Calculated properties

orthorhombic Y$_2$Ag$_3$In [Fmmm, orthorhombic]; r2SCAN; cell volume per atom: 22.6 Å³/atom
triclinic Cs$_2$Cr$_2$O$_7$ [P$\bar{1}$, triclinic]; r2SCAN; Cs 5p orbital occupancy per atom: 5.9; DOS-weighted average of E − E$_{VBM}$ over occupied Cs 5p states: -5.61 eV; Cr 3d orbital occupancy per atom: 3.9; DOS-weighted average of E − E$_{VBM}$ over occupied Cr 3d states: -3.39 eV; O 2p orbital occupancy per atom: 4.7; DOS-weighted average of E − E$_{VBM}$ over occupied O 2p states: -1.93 eV